- triclinic Cd₂Zn₄Se₃S₃ (P1, no. 1): GGA-PBEsol direction-averaged hole mass m_h (harmonic mean) 0.269 mₑ